Within TASK on r2SCAN+rVV10 geometries, the RuO2/o-Hf0.5Zr0.5O2/RuO2 stack in short circuit ((001)-oriented Pca2_1 film, O-terminated (100) electrodes) (8 cation planes thick, ordered alloy, rutile RuO2 strained to fit the film, abrupt single-domain model, polarization counted from cubic fluorite, with 1/2 O added for each outermost cation at its top interface, at the top electrode) (remark: the same calculation in r2SCAN+rVV10 missed its lab check; sensitive to spin; includes any change in the interface's bonding) is found to have a change in the electron barrier on polarization switching (pointing away from the electrode minus toward it) of 0.02 eV.
Within optB86b-vdW, a parallel bilayer of GaSe-type InTe sliding from AbbA BccB to AbbA CaaC stacking (sites lettered from the bottom, anions in capitals) (remark: not checked against measurements; sensitive to the choice of valence shells) is found to have an energy of a shear domain wall (Frenkel-Kontorova model) of 0.671 eV/nm, an energy of a tensile domain wall (Frenkel-Kontorova model) of 1.102 eV/nm and a width of a tensile domain wall (Frenkel-Kontorova model) of 5.21 nm.
A Zn atom (bonded to 5 O; to 4 O without the defect; 2.69 Å from the defect) at an O vacancy holding one H (charge -1; as H on metal; the missing O was bonded to 3 Ga; nearest metals Ga at 1.5 Å, Ga at 2.0 Å, Zn at 2.7 Å, Ga at 2.8 Å and Zn at 3.4 Å) in amorphous Ga-Zn oxide (Ga:Zn = 2:1) was studied in r²SCAN (remark: such values missed their lab check; a learned potential made the glass; metals trap two of the electrons), where its quadrupole coupling C_Q of ⁶⁷Zn equals -10.2 MHz and its field-gradient asymmetry η equals 0.31.
the MoO2Br2 → SiH4 → H2 thermal ALD cycle for MoSi2 on Si-terminated hex-MoSi2(10-11) (doses: 10 Pa for 2 s then 100 Pa for 10 s then 100 Pa for 10 s, with 5 s purges) was studied in a mean-field microkinetic model on r2SCAN+rVV10//rev-vdW-DF2 (worse than guessing on published processes) (remark: this model missed its lab check; some by-products' volatility is assumed; saturation is unsure, as dense layers rebuild the surface; no growth of MoSi2, with solid SiO2 favoured; that may be false, as this functional puts deposition too far uphill), where its net Mo growth per cycle (100 °C) equals 0.00 atoms/nm², its net Si growth per cycle (100 °C) equals 0.00 atoms/nm², its net Mo growth per cycle (200 °C) equals 0.00 atoms/nm², its net Si growth per cycle (200 °C) equals 0.00 atoms/nm², its net Mo growth per cycle (400 °C) equals 0.00 atoms/nm² and its net Si growth per cycle (400 °C) equals 0.00 atoms/nm².
the gas-phase reaction WOCl4 + CH3SH → WO(CH3S)Cl3 + HCl was studied in CCSD(T)//ωB97X-D3(BJ) (remark: the same calculation in ωB97M-V missed its lab check on activation energies; its basis overbinds saddles with such heavy atoms, so the barrier is probably too low), where its activation enthalpy at 298 K (from separated reactants, singlet path) equals 12.8 kJ/mol.
The point defect W_i in sphalerite (zinc sulfide) (under the most favourable growth conditions for the dopant, Δμ_W = 0 eV relative to the elemental phase) was studied in r2SCAN with HSE06 band edges (remark: a lower state may be missing; an unsure finite-size correction; not checked against measurements), where its formation energy with Fermi level at valence band top (charge +4) equals 1.96 eV and its formation energy with Fermi level at valence band top (charge +3) equals 1.35 eV.
A surface Zr atom (bonded to 6 O and H; 1.3 Å below the adsorbate-free surface's top heavy atom) beside intact adsorbed trisilylamine on pristine monoclinic ZrO2(-111) (at a coverage of 0.75/nm²) was studied in PBEsol ΔSCF on r2SCAN+rVV10 geometries (remark: its lab check passed, but had no case like this; its calibration, in a metal, may not carry over; at best metastable, as a reacted form is lower; less sure for a transition metal in a compound), where its core-level Zr 3d5/2 binding energy (from the vacuum level of the adsorbate-free surface, calibrated to one measured line) equals 186.35 eV.
C on Si's site next to Ga on Si's site in 4H-SiC in P63mc (4H polytype, charge 0, Cs symmetry, local vibrational mode: the highest of 3, mostly of atoms other than the defect's C, in a phonon gap) was studied in PBEsol at r2SCAN's lattice (remark: its lab check passed, but had no case like this), where its harmonic wavenumber equals 714 cm-1.
cleavage of Si2H6* to 2 SiH3* on Si-terminated C54-TiSi2(111) at 10.3 CH3 nm⁻² precoverage (surface cell area 1.36 nm²) was studied in harmonic transition-state theory on rev-vdW-DF2 (remark: this method missed its lab check on clean surfaces' barriers; the surface itself rearranges; the layer rearranges into a lower form than its reference; an adsorbed state may be short-lived; the layer has a lower arrangement that the search missed; the barrier may be too high, as the path starts above the reactants' lowest state; the program warned about an electronic state; counts from the reactant's rearranged layer; the top may be too high, as its layer is in a higher form than the reactant's; may include a further rebuilding of the surface; the barrier may be too low, as DFT didn't follow the whole path), where its log10 of the forward rate constant in s⁻¹ (200 °C) equals -20.8, its log10 of the forward rate constant in s⁻¹ (300 °C) equals -14.4 and its log10 of the forward rate constant in s⁻¹ (400 °C) equals -9.9.
The solute Mn on the (0001) surface of Ru in P63/mmc (unreconstructed, with the A step (close-packed, with a square microfacet), on the vicinal (01-19) surface with terraces 10.5 Å wide on average, between A and B steps in turn, one Mn per 8.1 Å of step, with Mn attached to the step as an adatom) was studied in r2SCAN+rVV10 on rescaled PBEsol geometries (remark: this functional magnetizes the slab), where its magnetic moment of Mn equals 3.9 μB.
Within rev-vdW-DF2//r2SCAN+rVV10, the reaction NH3(g) + CH3* → NH2* + CH4(g) (exchange with a surface group; the molecule's H atom bonds to the surface group's C atom, and the rest of the molecule stays on the surface) at a surface Ga atom on otherwise uncovered (10-10) GaN at a lateral lattice strain of +1.5% (neighbouring N site occupied by H, cell area 1.35 nm²) (remark: not checked against measurements) is found to have an adsorption energy before reaction (negative if bound) of -1.48 eV, a reaction energy (from the separated reactants to the separated products) of -0.42 eV and a reaction energy (from the separated reactants to the adsorbed products, before desorption) of -0.16 eV.
The N_O–N_O center in HZO in Pc (polar orthorhombic phase, Hf and Zr in alternate (001) planes, charge +3, spin 1/2, on the O site with 2 Hf and 1 Zr at a mean 2.11 Å and the O site with 2 Hf and 2 Zr at a mean 2.19 Å, about C1 symmetry, nucleus: O with 2 Zr at 1.97 to 2.15 Å and 1 Hf at 2.09 Å, 3.07 Å from the atom with the most spin) was studied in HSE06, where its principal ¹⁷O hyperfine value (smallest in size) equals 1.63 MHz, its principal ¹⁷O hyperfine value (middle in size) equals 2.18 MHz, its principal ¹⁷O hyperfine value (largest in size) equals -9.87 MHz and its core-polarization part of the isotropic ¹⁷O hyperfine coupling equals 3.27 MHz.
the reaction TiO(CH3CH(CH3)O)3* → TiO(CH3CH(CH3)O)2* + CH3CH(CH3)O* on N/Ti-terminated TiN(100) was studied in rev-vdW-DF2 (remark: this method missed its lab check), where its activation barrier from the adsorbed reactant equals 1.43 eV.
The point defect Pd_i in Mg3CdTe4 in P-43m (ordered phase of the alloy) was studied in r2SCAN+rVV10 with HSE06 band edges (remark: a lower state may be missing), where its zero phonon line (electron capture at charge +1) equals 2.18 eV, its relaxation energy (electron capture at charge +1) equals 0.24 eV, its mean phonon energy (electron capture at charge +1) equals 25 meV, its lower bound on the Huang Rhys factor (electron capture at charge +1) equals 9.8, its classical barrier to nonradiative capture (electron capture at charge +1) equals 3.89 eV and its emission width at 300 K (electron capture at charge +1) equals 0.27 eV.
An O atom (bonded to 1 In, 2 Ga and 1 Zn at 1.93 to 2.16 Å) in amorphous 3:2:1 indium-gallium-zinc oxide (quenched sample no. 8, free of defects) was studied in HSE06 on r2SCAN geometries (remark: such values missed their lab check; a learned potential made the glass), where its quadrupole coupling C_Q of ¹⁷O equals 1.12 MHz.
Sn at the Σ3 (112)[1-10] symmetric tilt grain boundary in fcc Ir (one solute atom per 0.72 nm²) was studied in PBEsol (remark: the same calculation in r2SCAN missed its lab check), where its segregation energy from a substitutional site in bulk Ir (negative if bound) (most stable site) equals -0.63 eV.
Within DD-PBE0 on HSE06 geometries, the point defect Sb_Hf in hafnon (hafnium silicate) (charge -2, spin 1/2, about D2d symmetry, nucleus: Hf with 8 O at 2.03 to 2.39 Å, 3.64 Å from the atom with the most spin, mean of 4 alike) (remark: this charge is never the stable one) is found to have a net spin on the atom (in its Voronoi cell) of 0.013 electrons.
Within LAK on r2SCAN geometries, an O atom (bonded to 3 In; 3.57 Å from the defect) at an O vacancy holding one H (charge +1; as H on metal; the missing O was bonded to 2 In and 1 Ga; nearest metals In at 1.8 Å, In at 2.2 Å, Ga at 2.8 Å, In at 3.2 Å and In at 3.6 Å) in amorphous 10:1:1 indium-gallium-zinc oxide (remark: such values missed their lab check; a learned potential made the glass) is found to have a quadrupole coupling C_Q of ¹⁷O of 4.59 MHz.
Within PBEsol, H diffusion along the coincidence interface of Ru(0001) with N-terminated wurtzite AlN(000-1) (4:3 surface unit cells, twist angle 30°, in-plane strain in AlN of 0.5% and 0.5%) (remark: the same calculation in r2SCAN missed its lab check; an idealized interface) is found to have a segregation energy from its most stable site in bulk Ru (negative if bound) of 0.02 eV.
The reaction O-H* + Al(OiPr)3 → O-Al(OiPr)2* + iPrOH (first ligand exchange) on α-cristobalite SiO2(101) with 4.9 single silanols per nm² (1.63 nm² cell) was studied in r2SCAN+rVV10 (remark: this method missed its lab check on barriers), where its activation barrier (from the adsorbed state) equals 0.19 eV, its transition-state energy (relative to the separated reactants) equals -2.00 eV, its reverse barrier (from the adsorbed products) equals 0.73 eV and its overall barrier (largest rise from any state to a later one, desorption included) equals 1.00 eV.
A Zn atom (neighbours O at 1.95, 1.96, 1.99 and 1.99 Å; nearest metal Zn at 2.91 Å) in non-crystalline In-Zn oxide of metal composition In:Zn = 1:2 (quenched sample no. 7, free of defects) was studied in r²SCAN (remark: not checked against measurements; a learned potential made the glass), where its initial-state Zn 1s binding-energy shift (relative to its element's mean in the defect-free film) equals -0.20 eV.
An O atom (bonded to 2 O) of intact adsorbed O3 on monoclinic HfO2 (-111) surface after fluorination (18.3 × 10¹⁴ F atoms/cm²) (at a coverage of 0.76/nm²) was studied in r2SCAN+rVV10 (remark: the surface is metastable, as it has a lower form), where its shortest bond length O-O equals 1.24 Å, its longest bond length O-O equals 1.27 Å and its height above the adsorbate-free surface's top heavy atom equals 1.2 Å.
Within ωB97X-D3(BJ), the product complex of the gas-phase reaction Hf(CH3O)(MeCp)2(CH3) + HOSiH2OSiH2OH → Hf(OSiH2OSiH2OH)(CH3O)(MeCp)(CH3) + MeCpH (singlet; path: direct proton transfer from the second OH; second reactant: a molecular model of a pair of neighbouring silanols; surface modeled: silica; MeCpH: 1-methylcyclopentadiene) is found to have a Hf-O distance (bond that the reaction forms) of 2.01 Å, a Hf-O Mayer bond order (bond that the reaction forms) of 0.85, a H-C distance (bond that the reaction forms) of 1.10 Å, a H-C Mayer bond order (bond that the reaction forms) of 0.90, a H-O distance (bond that the reaction forms) of 0.98 Å and a H-O Mayer bond order (bond that the reaction forms) of 0.84.
Within PBEsol, Ti grain-boundary diffusion in fcc Cu along the Σ5 (210)[001] symmetric tilt boundary (remark: the same calculation in r2SCAN missed its lab check) is found to have a segregation energy from its most stable site in bulk Cu (negative if bound) of -0.40 eV.